Q: What does r²SCAN on r²SCAN+rVV10 geometries give for a Cl atom (in Cl2HSi; bonded to Si, and to Cu of the surface) of reacted SiHCl3 (split into Cl2HSi (on Cu) and Cl (on Cu)) on uncovered (100) face of copper (coverage = 0.99/nm2) (remark: other products may be lower)?
A: The net Bader charge of the chlorine atom in the ground state is -0.70 e, the final-state partial charge on Cl from Bader analysis, including the charge of the core hole is -0.08 e and the screening electrons gained by the adsorbate with the core hole (Bader count, which overstates charge transfer) is 0.62.

Q: What does r²SCAN give for Cl occupying the oxygen site in underdense a-InGaZnO4 (ρ = 5.53 g cm⁻³) (threefold O site in the pristine host, with Ga at 1.85 Å, Zn at 1.93 Å and In at 2.14 Å) (remark: a learned potential made the glass; not checked against measurements; one site in one model; one of its charges may have a lower form; the ion has left its site, so it's more like an interstitial near a neutral vacancy; includes a lasting rearrangement of the glass)?
A: The Ec − ε(-1/+1) is -0.58 eV.

Task: estimate the r²SCAN+rVV10 on rev-vdW-DF2 geometries result for an ordered monolayer of the thiol C18H38S (R-SH → RS* + ½ H2, R = octadecyl) on clean Al(111) single-crystal surface (packing density 4.84 molecules/nm², 1 per supercell) (remark: not checked against measurements).
Answer: Φ_bare 4.21 eV

Task: estimate the GGA-PBEsol result for an individual copper atom adsorbed on the (111) surface of platinum under an equibiaxial compressive strain of 1.5% (remark: not checked against measurements).
Answer: surface migration energy by the hopping mechanism, easiest direction 0.182 eV

Q: What does HSE give for a nitrogen–aluminum defect pair (N(O)–Al(Zr)) in monoclinic ZrO2 in P21/c, monoclinic (charge +3, spin 1/2, on the O site with 3 Zr at a mean 2.09 Å, about C1 symmetry, nucleus: Zr with 6 O at 2.01 to 2.28 Å and 1 N at 2.86 Å, 2.86 Å from the atom with the most spin)?
A: The e²qQ/h (⁹¹Zr) is 57.4 MHz, the asymmetry of the EFG tensor is 0.28, the Voronoi atomic spin population ρ is 0.014 electrons, the integrated s spin density inside the atomic PAW sphere is 0.001 electrons and the Nd↑ − Nd↓ in the atom's PAW sphere is 0.009 electrons.

Task: estimate the HSE result for a niobium atom occupying a silicon lattice site in C1 N4 Si2 in Aea2, orthorhombic (remark: the carriers may be the host's own; a charge may not be stable; a further charge may be stable; this method missed its lab check).
Answer: lowest thermodynamically stable charge state -2 e

Task: estimate the PBEsol on HSE06 geometries result for a lithium–lanthanum defect pair (Li(i)–La(Hf)) in monoclinic HfO2 in P21/c, monoclinic (charge +1, spin 1/2, about C1 symmetry, nucleus: Hf with 7 O at 1.99 to 2.26 Å, 2.23 Å from the atom with the most spin).
Answer: Voronoi atomic spin population ρ -0.009 electrons

Task: estimate the DFT-LDA result for monoclinic Hf0.5Zr0.5O2 of space group P21/c doped with Sc at a 6.25% cation-site fraction and H at a 3.12% anion-site fraction (0 GPa, Hf15Zr15Sc2O62H2 quasirandom supercell, single configuration).
Answer: mean static relative permittivity at constant strain 17.9, smallest principal value of εr^S (static) 15.0, intermediate principal low-frequency dielectric constant at constant strain, ionic plus electronic 18.7 and largest eigenvalue of the static dielectric tensor at fixed strain 20.1

Task: estimate the r²SCAN+rVV10 result for wurtzite Zn0.67Mg0.33O with Ga on 8.33% of the cation sites and compensating vacancies on 4.17% of the cation sites (stress-free, one quasi-random Zn26Mg16Ga4O48 cell).
Answer: CN_eff(O) 3.8 and d_mean(O), bond length 1.953 angstrom

Task: estimate the RPBE//rev-vdW-DF2 result for CH3CHI adsorbed on Mo(110) precovered with 10.7 O per nm² (1.12 nm² cell) (remark: the same calculation in rev-vdW-DF2 missed its lab check on clean surfaces; the layer rearranges into a higher form than its reference, and a lower one may exist; an adsorbed state may be short-lived; the layer has a lower arrangement that the search missed).
Answer: formation energy w.r.t. CH4(g) + HI(g) + H2(g) 2.43 eV

Task: estimate the r²SCAN+rVV10 result for antiparallel BL CdCl2 in the AbC AcB → AbC BaC sliding transition (stacking written from the bottom layer up, anion sites capitalized) (remark: not checked against measurements).
Answer: change in the electrostatic potential step (top vacuum minus bottom vacuum) 29.6 mV, switchable 2D sheet polarization (half the size of the change in dipole per area normal to the plane) 0.131 pC/m, energy per unit area required to separate the layers 11.68 meV/Å^2, sliding energy barrier 13.75 meV per unit cell, energy barrier per unit area for interlayer sliding 1.092 meV/Å^2 and maximum interfacial shear stress between the sliding layers 252 MPa

Task: estimate the PBEsol on HSE06 geometries result for F on O's site next to F on O's site in α-Al2O3 in R-3c (charge +1, spin 1/2, about C2 symmetry, nucleus: Al with 4 O at 1.80 to 1.99 Å, with the most spin, mean of 2 alike) (remark: this charge is never the stable one).
Answer: quadrupole coupling constant CQ(²⁷Al) -1.59 MHz and Voronoi atomic spin population ρ 0.208 electrons